Computed values

At the r²SCAN level, Al substituting for Be in Be3P2 (space group Ia-3) (1 in 24) (remark: doubtful) shows a substitution energy of 1.30 eV.

At the GGA-PBEsol level, Sb substituting for Se in trigonal ZnMgSSe (space group P3m1) (1-in-9 replacement) shows a substitution energy of 2.75 eV.

At the GGA-PBEsol level, S substituting for As (site 1 of 5) in trigonal In<sub>6</sub>As<sub>5</sub>Sb (space group P3m1) (1-in-15 replacement) shows a substitution energy of -0.24 eV.

At the MACE-MPA-0 (machine-learned potential) level, Sb substituting for Se in cubic Ca<sub>4</sub>Te<sub>3</sub>Se (space group Pm-3m) (1-in-4 replacement) shows a substitution energy of 2.30 eV.